Crystal; Symmetry; Case; Functional; Smallest-magnitude principal value of the ¹³C hyperfine tensor [MHz]; Middle principal component of the carbon-13 HFC tensor (ordered by magnitude) [MHz]; ¹³C hyperfine principal value Azz (largest in magnitude) [MHz]; Core polarisation term of the ¹³C isotropic HFCC [MHz]
4H-SiC; P63mc; Be-N pair (Be_Si–N_C), 4H polytype, charge 0, spin 1/2, on the hexagonal site of C and the hexagonal site of Si, about Cs symmetry, nucleus: C with 3 Si at 1.86 Å, with the most spin; HSE06; 14.4; 14.5; 158; -54.8